| Formula | Space group | Method | Result |
|---|---|---|---|
| boron monoxide (BO) | No. 122 | DFT (r2SCAN) | magnetic moment 0.00 μB/atom |
| K$_{2}$InAlSn$_{4}$ | No. 9 | r2SCAN+rVV10 | bulk modulus 38 GPa |